With r2SCAN+rVV10, we obtain for a (01-13)-oriented surface of Sr3MgCdSb2Te2 in P3m1 a surface energy σ of 0.6 J/m^2. With hybrid DFT (HSE06), we obtain for ZnTeO4 in Pbcn a computed band gap of 2.5 eV. With the Bethe-Salpeter equation (on r2SCAN's bands), we obtain for SiO2 in R-3m (gap: G0W0) an E_b^BSE (lowest singlet exciton) of 1.332 eV, a splitting between the lowest singlet and the lowest bright exciton of 907 meV, an energy difference ΔE between the first non-dark singlet state and the lowest singlet state of 907 meV, a first bright exciton's total oscillator strength of 0.26 per nm³, a polarization-maximized oscillator strength of the lowest bright excitonic transition of 0.4 per nm³ and a ΔE_ST of 171.9 meV. In experiments on SiO2 (α-quartz, P3121), the exciton binding energy is 0.6 eV (single crystal, approximate, absorption edge minus first exciton peak). Calculations on CsNi2Sb2 (cesium nickel antimonide) in I4/mmm with r2SCAN+rVV10 yield a cell volume per atom of 27 A^3/atom. With r2SCAN+rVV10, we obtain for Cs2Ba14Ti2O17 (cesium barium titanium oxide) in P4/nmm a Wulff area fraction of the main facet family of 71 %, a flatness of the Wulff polyhedron of 4.73, an equilibrium crystal shape (ECS) elongation of 1 and a sphericity of the equilibrium crystal shape of 0.61. With r2SCANh, we obtain for CrRu12Ge10As in P3 a net magnetic moment μ of 0.0 μ_B/atom. Calculations on Cu2GaAlTe4 in I-4 with DFT (r2SCAN) yield a bulk modulus of 55 GPa. Calculations on RhZr2N2Se2 in R-3m with DFT (r2SCAN) yield a formation energy of -1.4 eV per atom.